{"compound": "rhombohedral lithium bismuth chloride (LiBiCl₆)", "space_group": "R-3", "system": "+2% uniaxial strain along [0001]", "method": "PET-OMat-S (machine-learned potential)", "volume [Å³/atom]": 27}